Computed values

r2SCAN run on beta-silicon nitride, Ca incorporated on the Si sublattice, in the q = -2 charge state finished: distance from Ca to N (the 2 nearest N) = 2.12 Å, stretching force constant between Ca and N (the 2 nearest N) = 12.1 eV/Å², distance from Ca to N (the 3rd to 4th nearest N) = 2.14 Å, stretching force constant between Ca and N (the 3rd to 4th nearest N) = 10.9 eV/Å²